Compound	Space group	Functional	Volumetric mass density [g/cm^3]	E_compound − E_competing phases [meV/atom]
tetragonal Tl6VI8	I4/mmm	r2SCAN+U+rVV10	6.56	112